Computed values

r²SCAN+rVV10 gives the tetragonal (P42/nmc) phase of HfO2 doped with Sc on 6.25% of cation sites, with 1.56% of the O sites vacant for charge compensation (εxx = εyy = -2% referred to the polar phase's (111) plane, this phase's own lowest-energy orientation, one SQS realization, Hf30Sc2O63) (remark: the tetragonal cell is distorted, and is tetragonal only on average) a mean Born dynamical charge of Sc of 3.94 e, a mean Born dynamical charge of Hf of 5.18 e and a mean Born dynamical charge of O of -2.59 e.